Simulation summary

compound & system & theory & mean Bader charge on the bonded Cl neighbors before the kick [e] & mean Bader charge on the bonded W neighbors before the kick [e] \\
\hline
clean W(110) surface after addition of 4.7 Cl/nm² & recoil ejection of WCl from the surface, kick along the outward normal to the group WCl as a whole with ligands that it shared with its neighbours, which has 10 W-W, 1 W-Cl and 2 Cl-W bonds to the surface and whose W lies 1.83 Å below the highest atom, 0.85 nm² cell at 0 K & r2SCAN & -0.59 & 0.11 \\